Simulation summary

CdxMg1−xSiAs2 (x = 0.893) (space group I-42d), disordered solid solution by DFT (r2SCAN) => average cadmium–arsenic nearest-neighbour (NN) separation 2.65 Å, average magnesium–arsenic nearest-neighbour (NN) separation 2.61 Å